Relaxed structures from a DFT study of these cases:
- an O vacancy with added N near the interface of orthorhombic Hf0.5Zr0.5O2(100) on amorphous Al2O3
- an O vacancy near the interface of orthorhombic Hf0.5Zr0.5O2(100) on amorphous Al2O3

They can include metastable forms and reference structures, such as a clean host or a free molecule. Learned potentials proposed many of the starting structures, and made any amorphous part.

A periodic cell (Al54Hf25NO180Zr25, charge +1), relaxed in r2SCAN:
285
Lattice="11.3069 0 0 0.0483 11.343 0 0 0 24.4208" pbc="T T T"
O 6.206 1.588 0.093
O 7.108 3.964 0.061
O 3.616 8.183 0.104
O 7.502 8.717 0.122
O 4.49 10.766 0.093
O 1.394 3.412 0.17
O 4.69 4.481 0.214
O 8.618 6.132 0.156
O 10.074 10.094 0.371
O 8.958 2.177 0.469
O 11.127 6.459 0.512
O 1.816 10.991 0.513
Zr 6.424 11.089 0.939
Zr 4.139 6.386 1.044
Zr 1.909 1.65 1.139
Zr 8.863 4.266 1.143
Zr 11.092 8.333 1.219
Hf 1.071 5.073 1.411
Hf 9.866 0.626 1.537
Hf 5.541 3.039 1.45
Hf 7.538 7.222 1.499
Hf 3.248 9.731 1.456
O 3.787 1.818 1.8
O 8.169 10.949 1.965
O 10.648 4.033 2.062
O 1.542 8.596 2.057
O 5.921 6.172 2.227
O 9.438 7.926 2.413
O 0.406 1.139 2.492
O 2.792 5.64 2.521
O 5.085 10.211 2.468
O 7.306 3.412 2.564
O 6.064 1.213 2.696
O 3.861 7.999 2.725
O 1.627 3.396 2.779
O 8.363 5.676 2.789
O 10.576 10.272 2.841
O 0.368 6.399 3.1
O 7.092 8.541 3.11
O 2.637 10.942 3.113
O 9.384 1.763 3.208
O 4.871 3.936 3.212
Zr 4.345 0.646 3.711
Zr 8.803 9.667 3.698
Zr 11.139 2.898 3.773
Zr 2.108 7.429 3.777
Zr 6.582 5.132 3.857
Hf 7.549 1.849 4.065
Hf 3.065 4.088 4.103
Hf 9.872 6.379 4.064
Hf 5.32 8.659 4.079
Hf 0.798 10.903 4.083
O 3.159 2.022 4.617
O 0.933 8.864 4.638
O 7.705 11.119 4.621
O 9.989 4.345 4.655
O 5.432 6.617 4.696
O 0.136 1.282 5.127
O 2.401 5.825 5.125
O 9.205 8.102 5.091
O 4.678 10.393 5.114
O 6.929 3.538 5.193
O 5.79 1.311 5.363
O 1.294 3.556 5.399
O 8.08 5.845 5.381
O 3.541 8.129 5.371
O 10.346 10.379 5.414
O 8.832 2.029 5.825
O 4.338 4.292 5.838
O 11.111 6.569 5.812
O 6.611 8.852 5.814
O 2.071 11.082 5.83
Zr 1.941 1.792 6.394
Zr 8.737 4.095 6.404
Zr 4.219 6.367 6.397
Zr 11 8.637 6.381
Zr 6.495 10.91 6.376
Hf 9.974 0.625 6.704
Hf 5.493 2.881 6.737
Hf 0.948 5.144 6.711
Hf 7.756 7.428 6.71
Hf 3.246 9.697 6.724
O 3.781 1.719 7.28
O 10.568 3.981 7.298
O 6.075 6.272 7.26
O 1.524 8.57 7.29
O 8.313 10.823 7.304
O 0.442 1.116 7.74
O 2.716 5.654 7.706
O 7.262 3.41 7.781
O 9.516 7.964 7.774
O 5.035 10.2 7.777
O 6.145 1.153 8.032
O 1.598 3.389 8.041
O 8.448 5.679 7.995
O 3.889 7.948 7.99
O 10.661 10.201 8.008
O 9.387 1.758 8.488
O 4.894 3.986 8.485
O 0.353 6.285 8.46
O 7.169 8.521 8.492
O 2.668 10.806 8.489
Zr 4.371 0.589 9.021
Zr 11.092 2.875 9.046
Zr 6.619 5.165 9.018
Zr 2.1 7.373 8.99
Zr 8.866 9.728 9.044
Hf 3.085 4.014 9.336
Hf 0.807 10.848 9.286
Hf 7.593 1.875 9.411
Hf 9.859 6.408 9.359
Hf 5.368 8.579 9.37
O 5.381 6.54 9.842
O 3.169 1.974 9.906
O 10.063 4.384 10.012
O 0.95 8.827 9.951
O 7.685 11.17 9.973
O 2.429 5.721 10.234
O 0.161 1.207 10.318
O 6.989 3.589 10.384
O 9.244 8.141 10.436
O 4.705 10.332 10.45
O 8.053 5.892 10.557
O 3.526 8.02 10.621
O 10.294 10.442 10.606
O 5.709 1.357 10.714
O 1.286 3.491 10.706
O 6.621 8.901 11.114
O 8.869 2.024 11.172
O 4.336 4.207 11.223
O 11.089 6.639 11.199
O 2.065 10.964 11.167
Zr 1.873 1.613 11.518
Zr 4.107 6.239 11.639
Zr 11.015 8.772 11.645
Zr 8.615 4.18 11.675
Zr 6.519 10.918 11.651
Hf 0.767 5.06 11.877
Hf 3.261 9.522 11.919
Hf 7.827 7.425 11.967
Hf 10.015 0.634 12.167
Hf 5.349 2.759 12.228
O 5.94 6.67 12.384
O 10.439 4.116 12.68
O 2.306 5.949 12.705
O 8.46 10.682 12.673
O 3.432 1.964 12.751
O 1.548 8.576 12.796
O 0.403 1.641 12.944
O 7.106 3.434 13.011
O 8.354 5.753 13.134
O 9.598 8.11 13.148
O 11.169 10.36 13.089
O 6.231 0.947 13.214
O 3.891 7.576 13.433
N 4.6 10.154 13.354
O 7.214 8.398 13.749
O 9.441 1.934 13.907
O 1.368 3.886 13.883
O 3.088 10.57 13.877
Al 10.977 2.969 13.963
Al 5.629 7.554 13.992
O 4.42 3.771 14.125
Al 2.169 7.129 14.064
Al 8.621 9.522 14.061
Al 2.879 2.894 14.168
Al 1.259 9.894 14.162
Al 7.922 2.669 14.363
O 0.324 6.409 14.519
Al 10.158 7.362 14.742
Al 7.743 5.634 14.781
Al 6.366 0.342 14.866
O 5.985 5.961 14.861
Al 4.481 5.096 15.241
Al 4.281 9.866 15.208
O 2.779 5.779 15.347
O 1.743 8.454 15.257
O 7.757 10.552 15.263
O 8.18 4.066 15.438
Al 0.98 4.959 15.413
O 10.063 9.065 15.375
O 6.975 1.817 15.524
O 2.321 2.132 15.551
O 10.848 3.834 15.611
O 5.275 8.404 15.551
O 0.862 10.962 15.593
O 8.891 6.622 15.731
O 5.094 11.307 15.91
Al 1.655 0.931 16.526
O 3.245 9.945 16.63
Al 11.035 9.991 16.552
Al 9.428 3.911 16.712
O 4.44 4.842 16.989
Al 2.225 8.623 16.981
Al 8.207 10.286 16.959
Al 6.129 8.112 17.084
Al 7.338 1.971 17.214
O 1.182 5.234 17.233
O 9.088 2.275 17.34
O 7.863 8.609 17.339
O 9.816 10.88 17.407
Al 2.933 5.645 17.515
O 6.657 6.424 17.47
Al 4.344 11.043 17.569
Al 8.572 6.865 17.681
O 7.288 0.272 17.753
O 0.439 1.341 17.761
O 3.13 7.369 17.771
O 0.719 9.171 17.779
O 2.805 0.702 17.867
O 6.458 3.202 17.938
Al 5.938 4.832 17.946
O 9.04 5.065 17.989
O 5.369 9.429 17.957
O 10.337 7.166 18.248
Al 10.084 1.122 18.312
Al 0.221 5.87 18.594
O 5.069 0.307 19.061
Al 1.634 1.112 19.181
O 3.12 5.361 19.328
Al 0.04 8.354 19.291
Al 6.908 0.119 19.468
O 1.231 7.031 19.465
Al 5.026 9.234 19.645
O 1.691 2.87 19.74
O 5.848 4.933 19.705
O 7.999 6.804 19.722
O 10.235 2.163 19.802
O 10.877 4.779 19.808
Al 3.073 7.254 19.776
O 3.238 9.218 19.845
O 8.862 0.218 19.906
O 5.015 7.49 19.873
Al 9.062 5.15 19.975
O 0.529 11.189 19.962
O 9.824 8.913 20.134
O 4.463 2.834 20.349
O 8.128 3.722 20.318
Al 3.075 3.89 20.26
O 6.859 1.625 20.382
Al 0.114 3.245 20.434
Al 6.321 6.455 20.35
O 6.463 10.03 20.369
O 2.743 0.563 20.522
Al 4.42 1.088 20.481
Al 6.291 3.37 20.488
Al 8.635 2.013 20.634
Al 2.058 10.251 20.748
Al 10.269 10.592 20.66
O 0.82 8.956 20.966
Al 8.912 7.706 21.152
O 9.318 6.003 21.585
O 3.039 7.186 21.797
O 2.534 4.308 21.945
O 4.998 0.301 21.979
O 0.239 2.783 22.136
O 6.42 6.257 22.087
O 7.747 8.708 22.053
Al 6.324 10.316 22.116
O 6.253 3.508 22.296
O 8.764 2.066 22.398
O 0.471 6.362 22.437
Al 0.28 8.12 22.407
O 2.78 10.107 22.419
O 10.289 10.591 22.406
O 5.296 8.904 22.542
Al 2.131 5.914 22.641
Al 3.593 8.565 22.801
Al 1.814 2.997 22.928
O 9.876 8.005 22.907
Al 3.637 0.143 23.124
Al 6.585 7.787 23.114
Al 10.062 6.012 23.299
O 2.744 1.613 23.398
Al 7.323 2.481 23.414
Al 10.202 2.481 23.416
Al 6.055 4.974 23.403
Al 8.847 9.595 23.407
O 7.446 10.893 23.377
O 10.038 4.234 23.779
O 0.819 8.951 23.827
Al 0.25 10.692 23.815
O 11.149 1.11 24.237
O 5.92 6.691 24.338
O 2.412 5.843 24.371

A periodic cell (Al54Hf25NO180Zr25, charge +1), relaxed in r2SCAN:
285
Lattice="11.3069 0 0 0.0483 11.343 0 0 0 24.4208" pbc="T T T"
O 6.206 1.589 0.102
O 7.107 3.969 0.072
O 3.621 8.188 0.108
O 7.498 8.716 0.115
O 4.489 10.773 0.092
O 1.391 3.414 0.17
O 4.689 4.483 0.226
O 8.62 6.132 0.154
O 10.073 10.092 0.371
O 8.949 2.177 0.462
O 11.127 6.456 0.517
O 1.812 10.992 0.519
Zr 6.427 11.088 0.937
Zr 4.143 6.392 1.048
Zr 1.917 1.653 1.139
Zr 8.869 4.27 1.145
Zr 11.1 8.334 1.218
Hf 1.078 5.075 1.415
Hf 9.871 0.628 1.535
Hf 5.545 3.044 1.459
Hf 7.545 7.228 1.495
Hf 3.252 9.737 1.457
O 3.792 1.824 1.806
O 8.174 10.953 1.961
O 10.656 4.032 2.06
O 1.55 8.598 2.057
O 5.931 6.179 2.225
O 9.445 7.931 2.411
O 0.413 1.145 2.49
O 2.801 5.646 2.528
O 5.092 10.217 2.469
O 7.316 3.418 2.568
O 6.071 1.22 2.705
O 3.869 8.005 2.728
O 1.637 3.402 2.785
O 8.375 5.683 2.788
O 10.585 10.279 2.839
O 0.379 6.404 3.101
O 7.101 8.548 3.106
O 2.648 10.95 3.115
O 9.394 1.769 3.204
O 4.882 3.944 3.22
Zr 4.356 0.652 3.717
Zr 8.812 9.673 3.695
Zr 11.148 2.904 3.775
Zr 2.12 7.436 3.78
Zr 6.595 5.14 3.857
Hf 7.559 1.858 4.068
Hf 3.076 4.098 4.109
Hf 9.883 6.386 4.064
Hf 5.331 8.668 4.079
Hf 0.808 10.913 4.081
O 3.18 2.033 4.626
O 0.951 8.873 4.636
O 7.718 11.127 4.614
O 10.003 4.354 4.653
O 5.443 6.626 4.695
O 0.156 1.291 5.126
O 2.42 5.838 5.135
O 9.222 8.111 5.089
O 4.695 10.404 5.12
O 6.942 3.548 5.194
O 5.81 1.319 5.376
O 1.313 3.567 5.408
O 8.097 5.851 5.379
O 3.558 8.144 5.378
O 10.371 10.387 5.41
O 8.853 2.041 5.819
O 4.349 4.304 5.845
O 11.135 6.58 5.809
O 6.625 8.861 5.807
O 2.091 11.094 5.833
Zr 1.962 1.802 6.399
Zr 8.754 4.103 6.404
Zr 4.239 6.382 6.402
Zr 11.023 8.647 6.378
Zr 6.527 10.914 6.379
Hf 9.996 0.634 6.7
Hf 5.506 2.896 6.74
Hf 0.975 5.165 6.717
Hf 7.777 7.439 6.707
Hf 3.273 9.717 6.726
O 3.798 1.732 7.3
O 10.595 4.005 7.294
O 6.094 6.278 7.253
O 1.551 8.594 7.289
O 8.347 10.821 7.277
O 0.466 1.126 7.738
O 2.745 5.673 7.728
O 7.275 3.427 7.774
O 9.546 7.96 7.762
O 5.061 10.22 7.795
O 6.163 1.17 8.044
O 8.464 5.692 7.994
O 3.914 7.973 7.999
O 10.687 10.213 8.006
O 1.627 3.401 8.054
O 9.415 1.782 8.467
O 4.911 4.012 8.492
O 0.388 6.296 8.465
O 7.188 8.532 8.466
O 2.702 10.835 8.506
Zr 4.405 0.613 9.041
Zr 11.108 2.89 9.034
Zr 6.641 5.185 9.016
Zr 2.127 7.423 9.007
Zr 8.907 9.705 9.039
Hf 3.096 4.074 9.336
Hf 0.835 10.844 9.287
Hf 7.622 1.881 9.401
Hf 9.894 6.397 9.359
Hf 5.387 8.626 9.371
O 5.391 6.588 9.832
O 0.934 8.835 9.917
O 7.764 11.165 9.896
O 3.264 2.037 9.96
O 10.033 4.36 9.984
O 0.196 1.217 10.309
O 2.459 5.785 10.263
O 7.02 3.606 10.358
O 9.301 8.119 10.43
O 4.784 10.38 10.496
O 8.078 5.883 10.563
O 10.326 10.446 10.632
O 1.32 3.539 10.721
O 3.539 8.161 10.665
O 5.812 1.369 10.761
O 6.738 8.869 11.063
O 8.899 2.001 11.158
O 4.371 4.307 11.214
O 11.147 6.616 11.203
O 2.123 10.961 11.185
Zr 1.88 1.621 11.498
Zr 4.142 6.387 11.607
Zr 6.649 10.857 11.621
Zr 8.647 4.129 11.656
Zr 11.081 8.763 11.657
Hf 0.874 5.109 11.939
Hf 7.883 7.388 11.975
Hf 5.251 2.814 12.147
Hf 3.435 9.693 12.111
Hf 10.066 0.633 12.18
O 5.944 6.726 12.405
O 10.503 4.133 12.639
O 8.453 10.731 12.749
O 3.414 1.991 12.75
O 2.454 6.026 12.759
O 1.544 8.577 12.801
O 0.44 1.658 12.943
O 7.068 3.181 12.954
O 8.3 5.64 13.121
O 9.658 8.071 13.131
O 11.118 10.363 13.12
O 5.734 0.574 13.284
N 5.357 10.379 13.337
O 3.967 7.946 13.389
O 7.358 8.257 13.821
O 9.485 1.974 13.885
Al 11.01 3.003 13.949
O 1.412 3.919 13.897
O 2.861 10.489 13.935
Al 5.69 7.623 14.014
O 4.418 3.767 14.144
Al 2.158 7.234 14.061
Al 8.685 9.484 14.092
Al 2.889 2.878 14.2
Al 1.201 9.937 14.212
Al 7.958 2.66 14.359
O 0.343 6.383 14.438
Al 10.192 7.335 14.742
Al 7.723 5.654 14.788
Al 6.374 0.137 14.908
O 5.955 5.999 14.856
Al 4.198 9.994 15.08
Al 4.465 5.113 15.237
O 2.807 5.874 15.332
O 1.617 8.442 15.306
O 7.807 10.459 15.316
O 7.026 1.672 15.4
O 8.127 4.055 15.425
Al 0.999 4.99 15.404
O 10.071 9.022 15.395
O 5.287 8.52 15.512
O 2.279 2.115 15.558
O 10.838 3.878 15.59
O 8.928 6.576 15.729
O 0.76 10.98 15.651
O 5.006 0 15.94
Al 1.612 0.916 16.541
O 3.228 9.937 16.582
Al 11.021 9.946 16.6
Al 9.406 3.917 16.69
O 4.417 4.844 16.981
Al 2.219 8.627 16.983
Al 8.219 10.248 17.016
Al 7.325 1.929 17.114
Al 6.103 8.129 17.054
O 1.196 5.255 17.218
O 9.076 2.257 17.28
O 6.636 6.423 17.436
O 7.851 8.58 17.369
Al 2.941 5.666 17.533
O 9.815 10.845 17.468
Al 4.311 11.008 17.564
O 7.28 0.259 17.739
Al 8.556 6.851 17.692
O 0.422 1.373 17.784
O 6.451 3.192 17.779
O 3.129 7.385 17.794
O 0.727 9.162 17.825
O 2.764 0.659 17.878
Al 5.94 4.813 17.905
O 9.01 5.048 17.986
O 5.345 9.417 17.966
Al 10.066 1.134 18.296
O 10.331 7.151 18.254
Al 0.223 5.863 18.592
O 5.048 0.313 19.044
Al 1.615 1.106 19.192
O 3.119 5.36 19.337
Al 0.039 8.339 19.312
Al 6.875 0.131 19.454
O 1.225 7.011 19.482
O 1.679 2.867 19.747
O 5.861 4.902 19.666
O 7.988 6.788 19.714
Al 5.022 9.216 19.655
O 10.2 2.165 19.79
O 10.864 4.766 19.792
Al 3.066 7.255 19.792
O 8.826 0.215 19.925
O 5.007 7.472 19.883
O 3.237 9.214 19.867
Al 9.051 5.139 19.969
O 0.515 11.193 19.985
O 9.818 8.907 20.137
O 8.108 3.72 20.327
Al 3.059 3.888 20.265
Al 6.311 6.428 20.335
O 6.828 1.637 20.368
O 4.45 2.837 20.362
Al 0.094 3.233 20.425
O 6.45 10.036 20.364
O 2.733 0.564 20.531
Al 4.41 1.087 20.473
Al 6.273 3.371 20.526
Al 8.609 2.006 20.632
Al 10.245 10.595 20.658
Al 2.049 10.251 20.756
O 0.819 8.945 20.972
Al 8.903 7.699 21.147
O 9.316 5.998 21.578
O 3.034 7.184 21.807
O 4.992 0.304 21.976
O 2.524 4.307 21.951
O 7.74 8.702 22.045
O 0.227 2.776 22.13
O 6.409 6.243 22.076
Al 6.317 10.319 22.111
O 6.243 3.503 22.32
O 8.752 2.062 22.396
O 0.466 6.357 22.442
Al 0.273 8.116 22.411
O 2.771 10.11 22.428
O 10.278 10.583 22.406
O 5.29 8.904 22.536
Al 2.127 5.912 22.649
Al 3.587 8.568 22.803
Al 1.8 2.994 22.926
O 9.87 7.998 22.908
Al 3.634 0.147 23.12
Al 6.577 7.782 23.101
Al 10.059 6.009 23.296
O 2.738 1.614 23.401
Al 7.331 2.481 23.435
Al 10.193 2.477 23.41
Al 6.051 4.975 23.414
Al 8.843 9.592 23.404
O 7.441 10.89 23.374
O 10.031 4.231 23.775
O 0.816 8.949 23.827
Al 0.245 10.691 23.813
O 11.143 1.109 24.232
O 5.92 6.689 24.331
O 2.414 5.848 24.378

A periodic cell (Al54Hf25NO180Zr25, charge +2, net moment 1 μB), relaxed in r2SCAN:
285
Lattice="11.3069 0 0 0.0483 11.343 0 0 0 24.4208" pbc="T T T"
O 6.198 1.581 0.1
O 7.099 3.963 0.073
O 3.61 8.183 0.106
O 7.484 8.722 0.122
O 4.484 10.764 0.092
O 1.388 3.41 0.177
O 4.682 4.48 0.223
O 8.61 6.131 0.155
O 10.064 10.093 0.37
O 8.942 2.171 0.463
O 11.117 6.457 0.521
O 1.806 10.986 0.521
Zr 6.421 11.077 0.932
Zr 4.133 6.385 1.045
Zr 1.906 1.646 1.14
Zr 8.86 4.265 1.142
Zr 11.089 8.338 1.219
Hf 1.066 5.071 1.414
Hf 9.862 0.623 1.533
Hf 5.535 3.034 1.452
Hf 7.532 7.223 1.494
Hf 3.242 9.729 1.456
O 3.784 1.811 1.808
O 8.166 10.945 1.969
O 10.646 4.024 2.061
O 1.539 8.589 2.062
O 5.918 6.174 2.229
O 9.436 7.922 2.415
O 0.402 1.134 2.493
O 2.79 5.637 2.53
O 5.082 10.206 2.47
O 7.305 3.408 2.566
O 6.063 1.207 2.698
O 3.859 7.995 2.728
O 1.627 3.391 2.781
O 8.362 5.675 2.786
O 10.58 10.261 2.834
O 0.37 6.389 3.111
O 7.092 8.537 3.114
O 2.637 10.936 3.119
O 9.384 1.757 3.206
O 4.871 3.932 3.218
Zr 4.345 0.641 3.706
Zr 8.804 9.662 3.69
Zr 11.138 2.893 3.766
Zr 6.584 5.128 3.849
Zr 2.11 7.423 3.777
Hf 7.547 1.845 4.055
Hf 3.064 4.086 4.1
Hf 9.87 6.377 4.058
Hf 5.319 8.655 4.076
Hf 0.797 10.898 4.076
O 3.161 2.019 4.622
O 9.985 4.341 4.645
O 0.94 8.859 4.645
O 7.708 11.113 4.624
O 5.433 6.613 4.699
O 0.142 1.277 5.127
O 2.408 5.823 5.14
O 9.21 8.099 5.095
O 4.681 10.39 5.122
O 6.931 3.534 5.188
O 5.791 1.307 5.361
O 1.295 3.556 5.399
O 8.082 5.842 5.378
O 3.545 8.125 5.379
O 10.35 10.373 5.405
O 8.837 2.025 5.817
O 4.336 4.289 5.844
O 11.114 6.562 5.819
O 6.61 8.845 5.818
O 2.073 11.076 5.835
Zr 1.944 1.789 6.38
Zr 8.748 4.089 6.381
Zr 4.232 6.362 6.395
Zr 11.009 8.631 6.372
Zr 6.507 10.903 6.366
Hf 9.977 0.618 6.689
Hf 5.501 2.88 6.721
Hf 0.966 5.149 6.706
Hf 7.763 7.425 6.703
Hf 3.25 9.696 6.721
O 3.785 1.726 7.285
O 10.58 3.987 7.279
O 6.088 6.258 7.259
O 1.538 8.554 7.302
O 8.326 10.807 7.3
O 0.444 1.113 7.738
O 2.735 5.649 7.737
O 7.272 3.407 7.767
O 9.529 7.948 7.778
O 5.043 10.198 7.791
O 6.156 1.149 8.019
O 1.603 3.383 8.037
O 8.466 5.675 7.99
O 3.908 7.942 8
O 10.676 10.187 7.996
O 9.394 1.752 8.47
O 4.912 3.986 8.49
O 0.378 6.273 8.479
O 7.177 8.516 8.49
O 2.677 10.812 8.495
Zr 4.382 0.607 9.003
Zr 11.077 2.888 9.02
Zr 6.666 5.136 8.994
Zr 2.114 7.39 9.001
Zr 8.889 9.7 9.026
Hf 3.088 4.017 9.304
Hf 0.801 10.88 9.268
Hf 7.602 1.863 9.395
Hf 9.882 6.38 9.355
Hf 5.368 8.608 9.357
O 5.424 6.549 9.833
O 3.189 1.995 9.911
O 7.707 11.141 9.948
O 10 4.352 9.958
O 0.988 8.852 9.962
O 0.144 1.245 10.319
O 2.46 5.719 10.285
O 7.033 3.583 10.361
O 9.295 8.107 10.448
O 4.717 10.356 10.466
O 8.067 5.878 10.58
O 3.534 8.058 10.63
O 10.313 10.439 10.597
O 5.754 1.349 10.702
O 1.298 3.549 10.718
O 6.675 8.835 11.109
O 2.014 11.026 11.134
O 8.873 1.993 11.162
O 4.373 4.194 11.221
O 11.184 6.609 11.213
Zr 1.857 1.678 11.497
Zr 4.239 6.218 11.518
Zr 11.051 8.76 11.638
Zr 6.574 10.849 11.622
Zr 8.666 4.131 11.666
Hf 0.966 5.138 11.939
Hf 3.219 9.649 11.892
Hf 7.888 7.384 11.98
Hf 10.047 0.629 12.146
Hf 5.34 2.689 12.223
O 5.935 6.628 12.495
O 10.549 4.15 12.597
O 8.468 10.671 12.681
O 3.417 1.95 12.759
O 2.586 6.168 12.802
O 1.547 8.528 12.834
O 0.429 1.645 12.95
O 7.104 3.32 12.988
O 8.366 5.68 13.149
O 9.664 8.063 13.128
O 11.139 10.347 13.096
O 6.021 0.76 13.203
O 4.403 8.383 13.21
N 4.983 9.684 13.212
O 1.44 3.955 13.842
O 7.38 8.288 13.837
O 9.467 1.978 13.852
Al 11.002 3.001 13.912
O 2.903 10.447 13.881
Al 5.822 7.545 14.109
Al 8.706 9.523 14.075
Al 2.891 2.869 14.186
O 4.424 3.734 14.178
Al 1.921 7.136 14.156
Al 1.221 9.947 14.204
Al 7.957 2.665 14.364
O 0.297 6.343 14.494
Al 10.134 7.33 14.746
Al 7.765 5.592 14.805
Al 6.381 0.279 14.86
O 5.997 5.927 14.915
Al 4.159 9.896 15.125
Al 4.46 5.08 15.267
O 2.776 5.848 15.347
O 1.641 8.445 15.325
O 7.776 10.515 15.261
Al 1.007 4.904 15.447
O 10.065 9.031 15.378
O 7.002 1.763 15.467
O 8.196 4.031 15.451
O 2.194 2.196 15.556
O 10.862 3.82 15.582
O 5.211 8.382 15.563
O 0.776 10.983 15.637
O 8.902 6.579 15.752
O 5.049 11.278 15.834
Al 1.583 0.954 16.533
O 3.211 9.939 16.612
Al 11.009 9.964 16.591
Al 9.449 3.883 16.726
O 4.396 4.839 17.009
Al 2.207 8.629 17.031
Al 8.182 10.261 16.973
Al 6.077 8.102 17.112
Al 7.335 1.958 17.171
O 1.179 5.229 17.244
O 9.083 2.248 17.332
O 7.824 8.587 17.34
O 9.783 10.847 17.434
O 6.63 6.413 17.484
Al 4.317 11.037 17.539
Al 2.921 5.656 17.574
O 7.253 0.264 17.724
Al 8.55 6.851 17.708
O 2.774 0.709 17.835
O 0.401 1.352 17.792
O 6.445 3.204 17.843
O 3.126 7.377 17.799
O 0.706 9.179 17.824
Al 5.915 4.818 17.945
O 9.056 5.048 17.992
O 5.334 9.441 17.957
Al 10.05 1.096 18.348
O 10.321 7.17 18.25
Al 0.194 5.867 18.603
O 5.043 0.329 19.028
Al 1.618 1.113 19.179
Al 11.329 8.347 19.314
Al 6.872 0.132 19.444
O 3.11 5.366 19.364
O 1.215 7.022 19.469
O 1.681 2.87 19.745
O 5.836 4.913 19.701
O 7.992 6.788 19.717
Al 5.007 9.234 19.651
O 10.21 2.176 19.812
O 10.868 4.779 19.825
Al 3.057 7.258 19.811
O 8.851 0.227 19.881
O 5.01 7.489 19.871
O 3.222 9.214 19.858
Al 9.054 5.14 19.992
O 0.509 11.194 19.975
O 9.805 8.912 20.143
O 8.101 3.726 20.326
Al 3.06 3.886 20.28
Al 6.308 6.441 20.345
O 6.84 1.63 20.367
O 4.449 2.833 20.365
Al 0.103 3.24 20.442
O 6.444 10.044 20.355
O 2.732 0.556 20.506
Al 4.406 1.086 20.469
Al 6.27 3.369 20.526
Al 8.614 2.019 20.635
Al 10.248 10.593 20.663
Al 2.038 10.254 20.753
O 0.805 8.951 20.972
Al 8.897 7.703 21.161
O 9.302 6.001 21.594
O 3.024 7.188 21.804
O 4.985 0.3 21.968
O 2.522 4.308 21.96
O 7.727 8.709 22.048
O 0.233 2.776 22.142
O 6.404 6.25 22.083
Al 6.315 10.316 22.107
O 6.243 3.499 22.319
O 8.752 2.061 22.397
O 0.457 6.361 22.444
Al 0.264 8.117 22.413
O 2.763 10.115 22.423
O 10.271 10.592 22.408
O 5.28 8.906 22.532
Al 2.118 5.913 22.651
Al 3.577 8.572 22.804
Al 1.804 2.994 22.936
O 9.86 8.006 22.908
Al 3.634 0.145 23.123
Al 6.565 7.786 23.108
Al 10.052 6.009 23.304
O 2.737 1.61 23.404
Al 7.326 2.474 23.434
Al 10.193 2.476 23.413
Al 6.048 4.972 23.413
Al 8.834 9.597 23.406
O 7.435 10.894 23.371
O 10.028 4.229 23.78
O 0.809 8.95 23.828
Al 0.241 10.692 23.814
O 11.141 1.109 24.238
O 5.913 6.689 24.337
O 2.403 5.845 24.38
